First-principles data

We ran r2SCAN on Ru (P6<sub>3</sub>/mmc) (uniaxial tension along [0001] superimposed on a constant hydrostatic tensile stress of 2 GPa, other stress components relaxed, stress and strain relative to the hydrostatic state) (remark: past the first instability in r2SCAN) and found that its shortest Ru-Ru distance (among the unstrained crystal's neighbours, at the highest stress) is 2.63 Å and its longest Ru-Ru distance (among the unstrained crystal's neighbours, at the highest stress) is 2.93 Å.